Calculated properties

TlBi$_{11}$In$_{20}$Se$_{48}$ [F222] by hybrid DFT (HSE06) → E$_g$^HSE06 1.22 eV